First-principles data

CaBe2As2 (11-20) (P-3m1, trigonal), 7.6 Å slab
functional: optB86b-vdW
remark: doubtful: it includes the strain energy of another functional's geometry
surface energy: 0.87 J/m^2

CdZnSSe (11-20) (R3m, rhombohedral), 6.0 Å slab
functional: DFT (PBE)
remark: doubtful: it includes the strain energy of another functional's geometry
surface energy: 0.32 J/m^2

orthorhombic WP (001), 12.5 Å slab
functional: DFT (PBE)
remark: doubtful: it includes the strain energy of another functional's geometry
surface energy: 2.17 J/m^2

η-AuSn4 (001) (Ccce, orthorhombic), 13.1 Å slab
functional: r2SCAN+rVV10
remark: doubtful: it includes the strain energy of another functional's geometry
surface energy: 0.68 J/m^2

KF (110) (Fm-3m, cubic), 3.8 Å slab
functional: DFT (PBEsol)
surface energy: 0.37 J/m^2

tetragonal AgGaS2 (110), 8.2 Å slab
functional: PBE+D3
remark: doubtful: it includes the strain energy of another functional's geometry
surface energy: 0.67 J/m^2

InN (110) (F-43m, cubic), 12.5 Å slab
functional: PBE+rVV10L
remark: doubtful: it includes the strain energy of another functional's geometry
surface energy: 1.51 J/m^2

alpha-cristobalite SiO2 (001), 10.7 Å slab
functional: DFT (PBE)
surface energy: 1.89 J/m^2
experiment: SiO2 (phase not stated): mean surface energy 0.307 J/m² (silica)

zinc-blende CdSe (F-43m), (110) surface, 4.3 Å film
functional: DFT (PBEsol)
remark: doubtful: it includes the strain energy of another functional's geometry
surface energy: 0.28 J/m^2

RhGe (Pnma), (001) surface, 13.0 Å film
functional: rev-vdW-DF2
remark: doubtful: it includes the strain energy of another functional's geometry
surface energy: 1.77 J/m^2

Nb2C (11-20) (P-3m1, trigonal), 7.8 Å slab
functional: DFT-LDA
remark: doubtful: it includes the strain energy of another functional's geometry
surface energy: 3.49 J/m^2

MoGeSi (110) (I4mm, tetragonal), 9.2 Å slab
functional: DFT (PBEsol)
surface energy: 2.17 J/m^2

PtGeO3 (010) (Cc, monoclinic), 5.9 Å slab
functional: DFT (r2SCAN)
remark: doubtful: it includes the strain energy of another functional's geometry
surface energy: 1.36 J/m^2

ordered NiGe0.5Si0.5 (100) (Pmn2_1, orthorhombic), 8.5 Å slab
functional: SevenNet-l3i5 (machine-learned potential)
surface energy: 1.40 J/m^2

RuCoSi2 (110) (P4/mmm, tetragonal), 6.1 Å slab
functional: vdW-DF-cx
remark: doubtful: it includes the strain energy of another functional's geometry
surface energy: 1.67 J/m^2

NbSiC2 (11-20) (R3m, rhombohedral), 8.0 Å slab
functional: PET-OMAD-S (machine-learned potential)
surface energy: 1.96 J/m^2

CoNiGeSi (010) (P2_1/m, monoclinic), 4.9 Å slab
functional: DFT (PBE)
remark: doubtful: it includes the strain energy of another functional's geometry
surface energy: 1.91 J/m^2

Zn5S3SeTe (010) (Imm2, orthorhombic), 5.9 Å slab
functional: DFT (r2SCAN)
surface energy: 0.47 J/m^2

ordered Sn0.5Ge0.5 (10-10) (P6_3/mmc, hexagonal), 10.7 Å slab
functional: DFT (PBE)
remark: doubtful
surface energy: 0.41 J/m^2

Ta (001) (Im-3m, cubic), 8.3 Å slab
functional: DFT (PBEsol)
surface energy: 2.76 J/m^2
experiment: Ta (bcc, Im-3m): mean surface energy 2.9 J/m² (best value, extrapolated to 0 K)

AlN (001) (Fm-3m, cubic), 22.2 Å slab
functional: PBE+D4
remark: doubtful: it includes the strain energy of another functional's geometry
surface energy: 2.00 J/m^2

theta-TaN (P-6m2), (11-20) surface, 7.3 Å film
functional: DFT (PBEsol)
surface energy: 3.45 J/m^2

Na3AsS4 (I-43m), (001) surface, 10.5 Å film
functional: DFT-LDA
remark: doubtful: it includes the strain energy of another functional's geometry
surface energy: 0.46 J/m^2

AuCu (100) (Pmmn, orthorhombic), 7.0 Å slab
functional: DFT-LDA
remark: doubtful: it includes the strain energy of another functional's geometry
surface energy: 1.70 J/m^2

alpha-Zr (0001) (P6_3/mmc, hexagonal), 15.5 Å slab
functional: ADP (force field)
surface energy: 0.90 J/m^2
experiment: Zr (α (hcp), P63/mmc): mean surface energy 1.9 J/m²

pyrite PdSe2 (100), 12.4 Å slab
functional: PET-OMat-S (machine-learned potential)
surface energy: 0.20 J/m^2

Pb2ZrTiO6 (Amm2), (010) surface, 16.1 Å film
functional: DFT (PBE)
surface energy: 0.61 J/m^2

Cs2PdF6 (110) (Fm-3m, cubic), 6.3 Å slab
functional: DFT (PBEsol)
surface energy: 0.14 J/m^2

NaCl-type HfC (001), 6.9 Å slab
functional: DFT (PBEsol)
surface energy: 2.00 J/m^2
experiment: HfC (phase not stated): mean surface energy 1.825 J/m² (1773 K, multiphase equilibrium)

hexagonal GeSb2Te4 (10-11) (R-3m, rhombohedral), 3.7 Å slab
functional: DFT (PBE)
surface energy: 0.30 J/m^2

BaCuRuAs2 (100) (I-4m2, tetragonal), 8.3 Å slab
functional: MACE-MPA-0 (machine-learned potential)
surface energy: 0.65 J/m^2

ordered Zr0.5Ti0.5O2 (100) (Pmma, orthorhombic), 3.9 Å slab
functional: DFT (PBE)
remark: doubtful: it includes the strain energy of another functional's geometry
surface energy: 0.61 J/m^2